formula	space group	theory	calculated band gap [eV]
rhombohedral LaRhAs2	No. 166	r2SCAN meta-GGA	0.00
hexagonal HfCo6As4	No. 187	r2SCAN meta-GGA	0.00
monoclinic V5Se2S2	No. 12	HSE06 hybrid DFT	1.34
monoclinic MgSb2Se4	No. 12	HSE06 hybrid DFT	0.91
tetragonal Pb(PF6)2	No. 115	HSE06 hybrid DFT	8.10
tetragonal Ti3NiZn2	No. 99	r2SCAN meta-GGA	0.00
monoclinic CeBrCl2	No. 11	HSE06 hybrid DFT	4.62
orthorhombic CaP4O11	No. 64	HSE06 hybrid DFT	7.41
monoclinic Li15(NH)7(NH2)	No. 7	r2SCAN meta-GGA	3.10
rhombohedral Na4YSc3Se8	No. 166	HSE06 hybrid DFT	2.31
NiPd2Pt5	I4/mmm	HSE06 hybrid DFT	0.00
cubic SrNiGe	No. 198	HSE06 hybrid DFT	0.00